Simulation summary

Formula  Space group  Method  Remark  Result
B2 RuGa  -  r²SCAN  not checked against measurements  share of the projected density of states at the Fermi level (Ru s orbitals) 1 %; share of the projected density of states at the Fermi level (Ru p orbitals) 1 %; share of the projected density of states at the Fermi level (Ru d orbitals) 89 %; share of the projected density of states at the Fermi level (Ga s orbitals) 1 %; share of the projected density of states at the Fermi level (Ga p orbitals) 7 %; share of the projected density of states at the Fermi level (Ga d orbitals) 1 %
L12 ZrRh3  Pm-3m  r²SCAN  not checked against measurements  share of the projected density of states at the Fermi level (Zr s orbitals) 10 %; share of the projected density of states at the Fermi level (Zr d orbitals) 20 %; share of the projected density of states at the Fermi level (Rh s orbitals) 5 %; share of the projected density of states at the Fermi level (Rh p orbitals) 5 %; share of the projected density of states at the Fermi level (Rh d orbitals) 61 %
yttrium ruthenium silicide YRu2Si2  I4/mmm  r²SCAN  not checked against measurements  share of the projected density of states at the Fermi level (Ru s orbitals) 2 %; share of the projected density of states at the Fermi level (Ru p orbitals) 3 %; share of the projected density of states at the Fermi level (Ru d orbitals) 47 %
Li  Fm-3m  r²SCAN  not checked against measurements  share of the projected density of states at the Fermi level (Li s orbitals) 64 %; share of the projected density of states at the Fermi level (Li p orbitals) 36 %
lutetium nickel carbide LuNiC2  Amm2  r²SCAN  not checked against measurements; the lattice has imaginary phonons at 295 K in one or more functionals  share of the projected density of states at the Fermi level (Lu s orbitals) 2 %; share of the projected density of states at the Fermi level (Lu p orbitals) 1 %; share of the projected density of states at the Fermi level (Lu d orbitals) 36 %; share of the projected density of states at the Fermi level (Ni p orbitals) 2 %; share of the projected density of states at the Fermi level (Ni d orbitals) 29 %; share of the projected density of states at the Fermi level (C s orbitals) 1 %
D022 TaPd3  I4/mmm  r²SCAN  not checked against measurements  share of the projected density of states at the Fermi level (Ta s orbitals) 4 %; share of the projected density of states at the Fermi level (Ta p orbitals) 3 %; share of the projected density of states at the Fermi level (Ta d orbitals) 45 %; share of the projected density of states at the Fermi level (Pd s orbitals) 6 %; share of the projected density of states at the Fermi level (Pd p orbitals) 10 %; share of the projected density of states at the Fermi level (Pd d orbitals) 31 %
lanthanum nickel silicide LaNi2Si  R-3m  r²SCAN  not checked against measurements  share of the projected density of states at the Fermi level (Ni d orbitals) 39 %; share of the projected density of states at the Fermi level (Si s orbitals) 1 %; share of the projected density of states at the Fermi level (Si p orbitals) 16 %
tetragonal WSi2  -  r²SCAN  not checked against measurements  share of the projected density of states at the Fermi level (W p orbitals) 1 %; share of the projected density of states at the Fermi level (W d orbitals) 66 %; share of the projected density of states at the Fermi level (Si s orbitals) 1 %; share of the projected density of states at the Fermi level (Si p orbitals) 31 %; share of the projected density of states at the Fermi level (Si d orbitals) 2 %
In  I4/mmm  r²SCAN  not checked against measurements  share of the projected density of states at the Fermi level (In s orbitals) 30 %; share of the projected density of states at the Fermi level (In p orbitals) 68 %; share of the projected density of states at the Fermi level (In d orbitals) 2 %
intermetallic LiIr  P-6m2  r²SCAN  not checked against measurements  share of the projected density of states at the Fermi level (Li s orbitals) 3 %; share of the projected density of states at the Fermi level (Li p orbitals) 1 %; share of the projected density of states at the Fermi level (Ir s orbitals) 2 %; share of the projected density of states at the Fermi level (Ir p orbitals) 3 %; share of the projected density of states at the Fermi level (Ir d orbitals) 90 %
intermetallic Li2AuIn  F-43m  r²SCAN  not checked against measurements  share of the projected density of states at the Fermi level (In p orbitals) 65 %
Nb2B3  Cmcm  r²SCAN  not checked against measurements  share of the projected density of states at the Fermi level (Nb p orbitals) 1 %; share of the projected density of states at the Fermi level (Nb d orbitals) 82 %; share of the projected density of states at the Fermi level (B s orbitals) 1 %; share of the projected density of states at the Fermi level (B p orbitals) 17 %
CsCl-type MgAu  -  r²SCAN  not checked against measurements  share of the projected density of states at the Fermi level (Mg s orbitals) 21 %; share of the projected density of states at the Fermi level (Mg p orbitals) 21 %; share of the projected density of states at the Fermi level (Au s orbitals) 19 %; share of the projected density of states at the Fermi level (Au p orbitals) 29 %; share of the projected density of states at the Fermi level (Au d orbitals) 10 %
yttrium nickel silicide YNi2Si2  I4/mmm  r²SCAN  not checked against measurements  share of the projected density of states at the Fermi level (Y s orbitals) 1 %; share of the projected density of states at the Fermi level (Y d orbitals) 22 %; share of the projected density of states at the Fermi level (Si s orbitals) 2 %; share of the projected density of states at the Fermi level (Si p orbitals) 22 %; share of the projected density of states at the Fermi level (Si d orbitals) 1 %; share of the projected density of states at the Fermi level (Ni s orbitals) 1 %
yttrium gold silicide YAu2Si2  I4/mmm  r²SCAN  not checked against measurements  share of the projected density of states at the Fermi level (Au s orbitals) 3 %; share of the projected density of states at the Fermi level (Au p orbitals) 7 %; share of the projected density of states at the Fermi level (Au d orbitals) 14 %
intermetallic MgIn  P4/mmm  r²SCAN  not checked against measurements  share of the projected density of states at the Fermi level (Mg s orbitals) 17 %; share of the projected density of states at the Fermi level (Mg p orbitals) 7 %; share of the projected density of states at the Fermi level (Mg d orbitals) 1 %; share of the projected density of states at the Fermi level (In s orbitals) 13 %; share of the projected density of states at the Fermi level (In p orbitals) 60 %; share of the projected density of states at the Fermi level (In d orbitals) 1 %
Re2C  P63/mmc  r²SCAN  not checked against measurements  share of the projected density of states at the Fermi level (Re s orbitals) 1 %; share of the projected density of states at the Fermi level (Re p orbitals) 1 %; share of the projected density of states at the Fermi level (Re d orbitals) 87 %; share of the projected density of states at the Fermi level (C p orbitals) 11 %
L10 PtCd  -  r²SCAN  not checked against measurements  share of the projected density of states at the Fermi level (Pt s orbitals) 13 %; share of the projected density of states at the Fermi level (Pt p orbitals) 12 %; share of the projected density of states at the Fermi level (Pt d orbitals) 45 %; share of the projected density of states at the Fermi level (Cd s orbitals) 15 %; share of the projected density of states at the Fermi level (Cd p orbitals) 12 %; share of the projected density of states at the Fermi level (Cd d orbitals) 2 %
CsCl-type RhAl  -  r²SCAN  not checked against measurements  share of the projected density of states at the Fermi level (Rh s orbitals) 3 %; share of the projected density of states at the Fermi level (Rh p orbitals) 3 %; share of the projected density of states at the Fermi level (Rh d orbitals) 65 %; share of the projected density of states at the Fermi level (Al s orbitals) 1 %; share of the projected density of states at the Fermi level (Al p orbitals) 28 %
intermetallic Al4Ca  I4/mmm  r²SCAN  not checked against measurements  share of the projected density of states at the Fermi level (Ca s orbitals) 4 %; share of the projected density of states at the Fermi level (Ca p orbitals) 1 %; share of the projected density of states at the Fermi level (Ca d orbitals) 8 %; share of the projected density of states at the Fermi level (Al s orbitals) 22 %; share of the projected density of states at the Fermi level (Al p orbitals) 62 %; share of the projected density of states at the Fermi level (Al d orbitals) 4 %